Formula, Space group, Case, Method, Result
SrNiO3 (strontium nickelate), "P63mc, hexagonal", 3d5/2 core orbital of strontium, DFT-HSE06, binding energy E_B (E_VBM = 0) 129.70 eV
barium copper hafnium sulfide (BaCu2HfS4), "I222, orthorhombic", -, DFT-r2SCAN, ε_∞ 5.89; lattice contribution to the static dielectric constant 7.08; index of refraction 2.43; birefringence magnitude 0.131; reflectivity below the band gap 0.173; electronic part of the polarisability (α_el) 28.5 Å³ per formula unit
Zn2P2Se6 (zinc phosphorus triselenide), "R-3, rhombohedral", -, r²SCAN with spin–orbit coupling, thermoelectric power of the undoped crystal parallel to the a axis at 900 K -517 uV/K; intrinsic c-axis thermopower at 900 K -928 uV/K
β-TeI, C2/m, electrons, HSE06 with spin–orbit coupling, thermopower S with 1e+18 carriers/cm³ at room temperature -498 uV/K; thermopower S with 1e+19 carriers/cm³ at room temperature -300 uV/K; thermopower S with 1e+20 carriers/cm³ at room temperature -112 uV/K; thermopower S with 1e+21 carriers/cm³ at room temperature -17 uV/K
Sr3Ge2P4, "P21/c, monoclinic", at 600 kelvin, r²SCAN+rVV10, median free path of the heat carriers 32 nm; v_median of heat-carrying phonons 2.6 km s⁻¹; κ-weighted median phonon relaxation time 10 ps
BaZnS2O8, "P-3, trigonal", -, DFT-r2SCAN, vibrational Helmholtz energy A_vib at 50 K 88 meV/atom; vibrational Helmholtz energy A_vib at 100 K 86 meV/atom; vibrational Helmholtz energy A_vib at 200 K 75 meV/atom; vibrational Helmholtz energy A_vib at 298 K 58 meV/atom; vibrational Helmholtz energy A_vib at 600 K -27 meV/atom; vibrational Helmholtz energy A_vib at 1000 K -191 meV/atom
rubidium manganese sulfide (Rb2Mn3S4), "Ibam, orthorhombic", -, r²SCAN+rVV10, one-dimensional rms displacement of Rb atoms at 298 K 0.139 angstrom; one-dimensional rms displacement of Mn atoms at 298 K 0.110 angstrom; one-dimensional rms displacement of S atoms at 298 K 0.113 angstrom
gold indium telluride (Au2InTe3), "Cc, monoclinic", at 300 kelvin, r²SCAN+rVV10, median free path of the heat carriers 54 nm; v_median of heat-carrying phonons 1.3 km s⁻¹; κ-weighted median phonon relaxation time 40 ps